First-principles data

A neutral Ag vacancy (site 4 of 4) in Ag6InSn in Pmm2 (32-atom cell) was studied in revPBE, where its DOS within ~0.4 eV of E$_{F}$ equals 0.305 states/eV per atom.
Within LDA, Hf substituting for Ti (12-fold site) in Ti3Rh5 in Pbam (8.33% Hf) is found to have a DOS within ~0.4 eV of E$_{F}$ of 0.533 states/eV per atom.
A two-dimensional crystal of monoclinic ordered Sb$_{2}$Se$_{1.5}$Te$_{1.5}$ in Pm, #6 (number of layers: 1) was studied in r²SCAN+D4, where its hole effective mass (harmonic mean over directions) equals 0.470 m₀.
Within BLYP, a tetragonal gallium bismuthide(100) slab in P4/nmm, #129 (slab thickness = 4.7 Å) (remark: doubtful: it includes the strain energy of another functional's geometry) is found to have a surface energy γ of 0.08 J m-2.
an orthorhombic NiCu$_{3}$(110) slab in Pmmm, #47 (slab thickness = 8.2 Å) was studied in PET-OMat-S (machine-learned potential), where its surface energy γ equals 1.58 J m-2.
Within r2SCAN, Sn substituting for Al (site 1 of 3) in GaAl3P4 in Pmn21 (8.33% Sn) is found to have a length of lattice vector a of 3.897 Å, a lattice parameter b of 15.68 Å, a lattice parameter c of 5.436 Å, an average nearest-neighbor distance at the 4-coordinate dopant site of 2.566 Å and a volume change per atom of 1.631 %.
Measurements on MoTe2 (P63/mmc) find an ionisation energy of 4.9 eV ((0001) face, photoemission). Within LDA, a two-dimensional crystal of hexagonal molybdenum ditelluride (number of layers: 1) is found to have a VBM depth below vacuum of 5.14 eV.
an orthorhombic silver(III) oxide(010) slab in Fdd2, #43 (slab thickness = 12.9 Å) was studied in r2SCAN, where its surface energy γ equals 1.25 J m-2.